DFT results

YRhTe [F-43m, No. 216], (111) in-plane biaxial strain of -2.4% by r2SCAN meta-GGA => lattice constant a 6.452 Å, density 7.912 g/cm³, mean distance to the nearest neighbour 2.770 Å, shortest distance from Te to its first shell of neighbours 2.768 Å, strain normal to the (111) plane 2.334 %
Ag2AuCu2 [Cm, No. 8] by optB88-vdW (remark: doubtful: it includes the strain energy of another functional's geometry) => energy of mixing from Au3Cu2 and Ag3Cu2 in the C2/m structure -22.55 meV/atom
InB3N4 [Pm, No. 6] by r2SCAN meta-GGA => mean electron mass 0.28 electron masses
BaSrCo3O5 [Amm2, No. 38] by r2SCAN meta-GGA (remark: doubtful: it relaxed to a cell whose proportions differ from the given one's by over 8%) => density of states within about 0.2 eV of the Fermi level 0.340 states/eV per atom, spin polarisation near the Fermi level -50.01 %, largest spin moment on one atom 2.244 μB
YHfAl [P4/nmm, No. 129] by DFT (PBEsol) => bulk modulus 73 GPa
Al3Y [Pm-3m, No. 221], constrained to the Mg3Y lattice by r2SCAN meta-GGA (remark: without LO-TO splitting) => top optical phonon 177 cm⁻¹
Y2CuZnAs2O2 [P-4m2, No. 115], (110) in-plane biaxial strain of +2.4% by DFT (PBEsol) => density of states within about 0.2 eV of the Fermi level 0.182 states/eV per atom, energy relative to the unstrained cell 8.661 meV/atom, mean in-plane stress, positive in tension 3.401 GPa
PtTe3 [P4/mmm] by HSE06 hybrid DFT => calculated band gap 0.0 eV
AgCuHgSnTe4 [I-4], at 6 GPa by HSE06 hybrid DFT => calculated band gap 0.5 eV
CrWSb4 [I422] by HSE06 hybrid DFT => calculated band gap 0.0 eV
WMo5Al2 [P-4m2, No. 115] by DFT (PBEsol) => density of states within about 0.2 eV of the Fermi level 0.439 states/eV per atom, shear modulus (Hill average) 134.3 GPa, Young's modulus (Hill average) 340.6 GPa, elastic constant C11 470.3 GPa, elastic constant C12 134.3 GPa, elastic constant C13 127.7 GPa
Be5STe4 [R3m, No. 160], (10-10) plane strained biaxially by +2%, remaining dimensions unchanged by HSE06 hybrid DFT => calculated band gap 2.4 eV
titanite-type CaGe2O5 [C2/c], -2% biaxial strain in the (001) plane by r2SCAN meta-GGA => lattice constant a 6.427 Å, lattice constant b 8.611 Å, lattice constant c 6.910 Å, density 4.968 g/cm³, mean distance to the nearest neighbour 1.829 Å, shortest distance from Ca to its first shell of neighbours 2.257 Å [expt.: unstrained CaGe2O5 (phase not stated): density = 4.86 g/cm³]
MgHg6Se6Te [R3m, No. 160] by r2SCAN meta-GGA (remark: without LO-TO splitting) => top optical phonon 302 cm⁻¹
CsRbNaAlH6 [F-43m, No. 216] by LAK => volume 15 Å³ per atom
SrCaZr2O6 [Imm2] by r2SCAN meta-GGA => lowest optical phonon at the zone centre (negative if imaginary) 23.12 cm⁻¹
In2B2PSb3 [R3m] by DFT (PBEsol) => density of states within about 0.2 eV of the Fermi level 0.207 states/eV per atom
Sc6As2PSe3 [C2/m, No. 12], uniaxial strain ε = +2.4% along [100] by PET-OMat-S (machine-learned potential) => volume 20 Å³ per atom
Cd2Hg3Te5 [R3m, No. 160], (0001) in-plane biaxial strain of -3% by HISS => calculated band gap 0.8 eV
TaNb2MoCo2 [Fmm2] by HSE06 hybrid DFT => density of states within about 0.2 eV of the Fermi level 0.630 states/eV per atom
C49 HfGe2, (010) in-plane biaxial strain of -4.5% by r2SCAN meta-GGA (remark: without LO-TO splitting) => top optical phonon 277 cm⁻¹
Ga2AlNP2 [I-4m2, No. 119], (001) in-plane biaxial strain of -2.4% by DFT (PBEsol) => energy relative to the unstrained cell 10.51 meV/atom, mean in-plane stress, positive in tension -4.086 GPa
CsRbK2OI2 [I4mm] by r2SCAN+D3(BJ) => lowest optical phonon at the zone centre (negative if imaginary) 33.57 cm⁻¹, mean electronic relative permittivity 2.882, long-wavelength refractive index (mean over directions) 1.698
PrAuSn [P63mc, No. 186], constrained to the PrAuGe lattice by HSEsol => calculated band gap 0.0 eV